{"compound": "TiRh6Ge", "space_group": "No. 123", "method": "DFT (r2SCAN)", "interband ε2 (3 eV)": 24, "interband ε2 (5 eV)": 7.3}
{"compound": "tetragonal TiH2", "method": "DFT (r2SCAN)", "interband ε2 (0.5 eV)": 49, "interband ε2 (0.75 eV)": 40, "interband ε2 (1 eV)": 36, "interband ε2 (1.25 eV)": 30, "interband ε2 (1.5 eV)": 26, "interband ε2 (2 eV)": 17}